the Σ9 (221)[1-10] symmetric tilt grain boundary in diamond-cubic Ge was studied in DFT (PBEsol) (remark: not checked against measurements; may not be converged), where its W_sep equals 2.18 J/m². single Ni atom on freestanding 1H-WSe2 monolayer with two adjacent Se column vacancies (four Se atoms missing) was studied in RPBE on r²SCAN+rVV10 geometries (remark: the same calculation in r2SCAN+rVV10 missed its lab check), where its binding energy at the most stable site, relative to the free atom (positive = bound) equals 3.43 eV, its transition-state energy relative to the isolated atom, for passage through the sheet equals -2.26 eV, its relative energy of the deepest site (zero: adatom on pristine sheet) equals -1.41 eV and its energy of the penetration transition state referenced to the adatom on the pristine sheet equals -0.24 eV. An O atom (bonded to 3 In and 1 Ga; 3.90 Å from the defect) at an O vacancy holding two H (charge 0; as two H on metals; the missing O was bonded to 1 In and 2 Ga; nearest metals Ga at 1.9 Å, Ga at 2.0 Å, In at 2.2 Å, In at 3.2 Å and Ga at 3.2 Å) in amorphous In-Ga-O with In:Ga = 1:1 was studied in HSE06 on r²SCAN geometries (remark: such values missed their lab check; a learned potential made the glass), where its nuclear quadrupole coupling constant C_Q of ¹⁷O equals -2.72 MHz. Within r²SCAN+rVV10, a C atom (in C4F5; bonded to F and C, and to N of the surface) of reacted hexafluorobutadiene (split into C4F5 (on N) and F (on Si)) on amorphous Si3N4 bearing 4.3 NH2 groups and 4.3 NH groups per square nanometer (adsorbed at an areal density of 0.86/nm²) (remark: one small patch, and a learned potential made the glass; the surface is metastable, as it has a lower form; other products may be lower) is found to have a bond length d(C-F) of 1.35 Å, a C–C bond length of 1.35 Å, a carbon–nitrogen bond distance to the surface of 1.34 Å and a height h above the top non-H atom of the adsorbate-free slab of 0.5 Å. gaseous Ir(Me-amd)(C2H4)2 (name: (N,N'-dimethylacetamidinato)bis(ethylene)iridium) was studied in binary-encounter-Bethe (BEB) theory on Hartree-Fock orbitals with an ωB97M-V threshold (remark: not checked against measurements; Hartree-Fock's electronic state may differ from DFT's), where its total electron impact ionisation cross-section at 8 eV equals 0.268 Å², its total electron impact ionisation cross-section at 10 eV equals 1.07 Å², its total electron impact ionisation cross-section at 12 eV equals 2.65 Å², its total electron impact ionisation cross-section at 15 eV equals 5.65 Å², its total electron impact ionisation cross-section at 20 eV equals 12.0 Å² and its total electron impact ionisation cross-section at 30 eV equals 21.7 Å². Within harmonic transition-state theory on RPBE//rev-vdW-DF2, the elementary step SiBr2I* → SiBrI* + Br* on the Si-terminated (210) surface of TiSi (cell with b < c < a) (remark: the saddle is mainly another motion than the bond's breaking) is found to have a log10 of the forward rate constant in s⁻¹ at 200 °C of 11.4, a log10 of the forward rate constant in s⁻¹ at 300 °C of 11.6, a log10 of the forward rate constant in s⁻¹ at 400 °C of 11.7 and a log10 k_b (s⁻¹ per site, unit coverages) at 300 °C of 9.7. ZrCl4 on unpassivated amorphous InGaZnO4 (0.86 intact molecules per nm²) was studied in rev-vdW-DF2//r²SCAN+rVV10 (remark: not checked against measurements; one small patch, and a learned potential made the glass), where its adsorbate binding energy E_b (more negative = stronger binding) equals -3.14 eV. La3Sn7 (Cmmm) (crystal structure from r2SCAN, cell edges a, c, b in order of increasing length) was studied in LAK, where its ballistic conductance per unit area across the (111) plane equals 0.327 ×10¹⁵ S/m². the Mo⁺ + H⁻ ion-pair channel in gas-phase electron–MoH collisions was studied in CCSD(T)//ωB97X-D3(BJ) (remark: not checked against measurements), where its reaction threshold energy from thermochemistry at 0 K equals 8.68 eV. Within r²SCAN+rVV10, Mo_6 cluster on monolayer MoS2 (most stable structure located, not reacted with the substrate) (remark: this method missed its lab check; rests on an intact structure that is metastable against reacting with the surface) is found to have an energy to remove one atom from the cluster as an isolated adatom of 3.50 eV and a dissociation energy into adsorbed 4-atom and 2-atom clusters of 4.62 eV. Nitrogen displaced off-center from the silicon lattice site in titanium disilicide (TiSi2) (Fddd) (cell axes in order of increasing length a, b, c) was studied in DFT (PBEsol) (remark: not checked against measurements), where its E_f − E_f,min for N sites, Ti-rich limit bounded by zero native defect formation energy equals 0.61 eV, its E_f − E_f,min for N sites, Si-rich limit bounded by zero native defect formation energy equals 2.37 eV and its defect formation energy relative to the lowest-energy N site, with chemical potentials halfway between their extremes equals 1.49 eV. the gas-phase reaction NbEt5 + H2O → NbEt4(OH) + C2H6 was studied in transition-state theory on CCSD(T)//PBE0-D3(BJ) (remark: not checked against measurements; the barrier from the reactants' complex may be much higher), where its log10 k_eff (s⁻¹) per molecule at 100 Pa co-reactant pressure and 200 °C equals -0.9, its log10 k_eff (s⁻¹) per molecule at 100 Pa co-reactant pressure and 300 °C equals -0.4 and its log10 k_eff (s⁻¹) per molecule at 100 Pa co-reactant pressure and 400 °C equals 0.0.